DFT results

1. ionization of aqueous C2HF3O2 to C2F3O2⁻ and H⁺, ligand, in any protonation state: trifluoroacetate: r²SCAN-D4/SMD//B3LYP-D4 with no outer waters and a literature proton hydration energy (remark: the same calculation in ωB97M-V/SMD missed its lab check; the method's mean absolute error on like measurements is 3.4 log units) pKa value at 25 °C -1.5
2. loss of H⁺ from [Ni(C2H4NO2)(H2O)4]⁺ to give [Ni(C2H4NO2)(OH)(H2O)3] in water, ligand, in any protonation state: glycinate: r²SCAN-D4/SMD//B3LYP-D4 with 12 explicit outer waters (remark: the same calculation in ωB97M-V/SMD missed its lab check; the method's mean absolute error on like measurements is 2.6 log units) pKa value at 25 °C 7.6
3. the aqueous equilibrium [Bi(C2H3N3)(H2O)7]³⁺ ⇌ [Bi(C2H3N3)(OH)(H2O)6]²⁺ + H⁺, ligand, in any protonation state: 1,2,4-triazole: PBE0-D3(BJ)/SMD//B3LYP-D4 with 12 explicit outer waters (remark: the same calculation in ωB97M-V/SMD missed its lab check; the method's mean absolute error on like measurements is 2.2 log units) pKa value at 25 °C -0.2
4. dissociation of aqueous NH3OH⁺ into H⁺ and NH2OH, ligand, in any protonation state: hydroxylamine: ωB97M-V/SMD//B3LYP-D4 with no outer waters and a literature proton hydration energy (remark: this method missed its lab check; the method's mean absolute error on like measurements is 3.0 log units) pKa value at 25 °C -0.2, standard Gibbs free energy of reaction at 25 °C -1.4 kJ/mol
5. [NbO(H3SiO4)(OH)2(H2O)2] = [NbO(H3SiO4)(OH)3(H2O)]⁻ + H⁺ in aqueous solution, ligand, in any protonation state: silicate: PBE0-D3(BJ)/SMD//B3LYP-D4 with no outer waters and a literature proton hydration energy (remark: the same calculation in ωB97M-V/SMD missed its lab check; the method's mean absolute error on like measurements is 4.1 log units) pKa value at 25 °C 7.3
6. reaction [Cu(C6H5N3)(H2O)5]²⁺ ⇌ [Cu(C6H4N3)(H2O)4]⁺ + H2O + H⁺ in aqueous solution, ligand, in any protonation state: benzotriazole: PBE0-D3(BJ)/SMD//B3LYP-D4 with no outer waters and a literature proton hydration energy (remark: the same calculation in ωB97M-V/SMD missed its lab check; the method's mean absolute error on like measurements is 4.1 log units; a structure keeps a stray imaginary mode) pKa value at 25 °C 3.8
7. reaction [TaF5(OH)]⁻(aq) ⇌ [TaOF5]²⁻(aq) + H⁺(aq): r²SCAN-D4/SMD//B3LYP-D4 with no outer waters and a literature proton hydration energy (remark: the same calculation in ωB97M-V/SMD missed its lab check; the method's mean absolute error on like measurements is 4.0 log units) pKa value at 25 °C 9.5
8. the aqueous equilibrium [WO2(HPO4)(OH)(H2O)2]⁻ ⇌ [WO2(HPO4)(OH)2(H2O)]²⁻ + H⁺, ligand, in any protonation state: phosphate: PBE0-D3(BJ)/SMD//B3LYP-D4 with 12 explicit outer waters (remark: the same calculation in ωB97M-V/SMD missed its lab check; the method's mean absolute error on like measurements is 2.2 log units) pKa value at 25 °C 4.3